Calculated properties

r2SCAN meta-GGA predicts that triclinic CsVOBrCl₃ [P1] (+2% biaxial strain in the (100) plane) (remark: without LO-TO splitting) has a highest phonon wavenumber at q = 0 (without LO–TO splitting) of 1065 cm^-1.
DFT (PBEsol) predicts that HfAuAg [I4mm] (remark: without LO-TO splitting) has a highest phonon wavenumber at q = 0 (without LO–TO splitting) of 170 cm^-1.